Simulation summary

According to r²SCAN+rVV10, As4PaThY in I212121, No. 24 has a total magnetic moment per atom of 0.00 Bohr magnetons per atom.
At the r2SCAN meta-GGA level, LaN3Sc2 in P-3, No. 147 shows a total magnetic moment per atom of 0.00 Bohr magnetons per atom.
At the r²SCAN+U level, CuLiO6V2 in P-1, No. 2 shows a total magnetic moment per atom of 0.00 Bohr magnetons per atom.
At the HSE06+D3 level, I2OW in Pmmn, No. 59 shows a total magnetic moment per atom of 0.00 Bohr magnetons per atom.
At the r²SCAN+U level, CrF5Sc in C2/m, No. 12 shows a total magnetic moment per atom of 0.00 Bohr magnetons per atom.
According to r²SCAN+rVV10, Tl2Ti4O9 in C2/m has a total magnetic moment per atom of 0.00 Bohr magnetons per atom.
At the r²SCAN+U level, Ti3Ru2Ir3Si2O20 in Cmmm (remark: the magnetic order is undecided) shows a total magnetic moment per atom of 0.08 Bohr magnetons per atom.
According to r2SCAN meta-GGA, NdMn2Ge2 in I4/mmm (remark: 4f moments left out) has a total magnetic moment per atom of 0.00 Bohr magnetons per atom. In experiments on it, the saturation moment per atom is 1.2 μB (ThCr2Si2 type, powder, 4.2 K, at 20 kOe, Faraday method).
At the r²SCAN+U level, MnFe3O2(PO4)2 in P-1 shows a total magnetic moment per atom of 0.00 Bohr magnetons per atom.
According to r²SCAN+rVV10, CO2Si2 in R3m, No. 160 has a total magnetic moment per atom of 0.00 Bohr magnetons per atom.
At the r2SCAN meta-GGA level, FLi in P63/mmc, No. 194 shows a total magnetic moment per atom of 0.00 Bohr magnetons per atom.
At the r²SCAN+rVV10 level, C2HfN5Sc in Cmcm, No. 63 shows a total magnetic moment per atom of 0.00 Bohr magnetons per atom.
According to r2SCAN meta-GGA, Cu2FeHf in P1, No. 1 (remark: the magnetic order is undecided) has a total magnetic moment per atom of 0.46 Bohr magnetons per atom.
At the r²SCAN+U+rVV10 level, Fe18H4O29 in C2, No. 5 shows a total magnetic moment per atom of 0.00 Bohr magnetons per atom.
According to r2SCAN meta-GGA, MgP2Sn in P21/c, No. 14 has a total magnetic moment per atom of 0.00 Bohr magnetons per atom.
According to r2SCAN meta-GGA, Al8Fe3LiPd4 in Pm-3m, No. 221 has a total magnetic moment per atom of 0.09 Bohr magnetons per atom.